DFT results

* rhombohedral Al$_2$AsIn$_3$N$_4$(11$\bar{2}$0) slab [R3m, No. 160], film thickness 7.0 Å: hybrid DFT (HSE06) (remark: doubtful: it includes the strain energy of another functional's geometry) surface energy σ 0.88 J/m2
* cubic magnesium sulfide (MgS$_2$) [Pa$\bar{3}$, No. 205], (001) surface, film thickness 12.1 Å: DFT (r2SCAN) surface energy σ 0.48 J/m2
* trigonal Ba-Mg-Zn-Ga compound BaMgZn$_2$Ga$_2$(11$\bar{2}$0) slab [P$\bar{3}$m1, No. 164], film thickness 8.8 Å: rev-vdW-DF2 (remark: doubtful: it includes the strain energy of another functional's geometry) surface energy σ 0.77 J/m2
* orthorhombic Ru-Ni-Al compound Ru$_2$Ni$_3$Al$_5$(100) slab [Cmmm, No. 65], film thickness 4.1 Å: HISS (remark: doubtful: it includes the strain energy of another functional's geometry) surface energy σ 2.41 J/m2
* Nb5C2 [C2/c], (110) surface, 10.0 Å film: DFT (r2SCAN) surface energy σ 2.80 J/m2
* orthorhombic W-Rh compound WRh$_3$(100) slab [Pmmn, No. 59], film thickness 8.6 Å: DFT (PBEsol) surface energy σ 2.80 J/m2
* orthorhombic Ag$_2$AsAu$_2$F(010) slab [Fdd2, No. 43], film thickness 3.6 Å: DFT (PBEsol) surface energy σ 0.60 J/m2
* Ti5MnIr6 [P2/m], (001) surface, 6.6 Å film: hybrid DFT (HSE06) (remark: not the ground state; doubtful: it includes the strain energy of another functional's geometry) surface energy σ 2.29 J/m2
* Hf5RhSb2 [I4/mcm], (101) surface, 7.3 Å film: hybrid DFT (HSE06) (remark: doubtful: it includes the strain energy of another functional's geometry) surface energy σ 1.60 J/m2
* V3Se4 [C2/m], (010) surface, 6.7 Å film: DFT (PBEsol) (remark: not the ground state; doubtful) surface energy σ 0.99 J/m2
* tetragonal W-Mo-Al compound WMoAl$_2$(110) slab [P4mm, No. 99], film thickness 11.4 Å: DFT (r2SCAN) surface energy σ 2.02 J/m2
* monoclinic Al$_2$In$_2$PSb$_3$(010) slab [Cm, No. 8], film thickness 8.7 Å: hybrid DFT (HSE06) surface energy σ 0.53 J/m2
* tetragonal lutetium manganese germanide (LuMn$_2$Ge$_2$) [I4/mmm, No. 139], (100) surface, film thickness 3.8 Å: DFT (PBEsol) surface energy σ 1.87 J/m2
* Mg2PtSn [P63/mmc], (0001) surface, 8.4 Å film: DFT (r2SCAN) surface energy σ 0.94 J/m2
* monoclinic HgC$_4$N$_2$H$_4$Br$_2$(100) slab [C2/m, No. 12], film thickness 6.0 Å: DFT-LDA (remark: doubtful: it includes the strain energy of another functional's geometry) surface energy σ 0.11 J/m2
* hexagonal La-Pd-Ga compound LaPdGa(10$\bar{1}$0) slab [P$\bar{6}$2m, No. 189], film thickness 6.2 Å: r²SCAN+rVV10+SOC (remark: doubtful: it includes the strain energy of another functional's geometry) surface energy σ 1.33 J/m2
* SnTe [P63/mmc], (11-20) surface, 10.8 Å film: MACE-MPA-0 (machine-learned potential) surface energy σ 0.26 J/m2
* tetragonal mercury zinc telluride (HgZn$_4$Te$_5$) [I$\bar{4}$m2, No. 119], (100) surface, film thickness 4.4 Å: hybrid DFT (HSE06) surface energy σ 0.18 J/m2
* rhombohedral Ti-Ta-Ru-Cu compound Ti$_2$Ta$_2$Ru$_3$Cu(11$\bar{2}$0) slab [R3m, No. 160], film thickness 10.9 Å: DFT (PBEsol) surface energy σ 2.32 J/m2
* monoclinic Ag-Zn-Ga compound Ag$_2$Zn$_8$Ga(001) slab [C2/m, No. 12], film thickness 12.7 Å: r²SCAN+rVV10 surface energy σ 1.20 J/m2
* Mo2Si3C5 [Imm2], (010) surface, 15.3 Å film: DFT (r2SCAN) surface energy σ 1.58 J/m2
* orthorhombic Mo-Co-Ni compound MoCoNi$_2$(001) slab [Cmcm, No. 63], film thickness 4.1 Å: r²SCAN+rVV10 surface energy σ 2.74 J/m2
* orthorhombic indium gallium nitride (In$_4$GaN$_5$) [Imm2, No. 44], (100) surface, film thickness 5.2 Å: DFT-LDA (remark: doubtful: it includes the strain energy of another functional's geometry) surface energy σ 1.81 J/m2
* tetragonal BiGe$_2$HfO$_8$(100) slab [I$\bar{4}$m2, No. 119], film thickness 3.4 Å: SevenNet-0 (machine-learned potential) surface energy σ 0.60 J/m2